Simulation summary

Q: What does ωB97X-D3(BJ) give for gaseous TaF5(NMe3)⁻ (doublet, anion of: pentafluoro(trimethylamine)tantalum)?
A: The largest fluorine–tantalum–nitrogen bond angle is 175 °.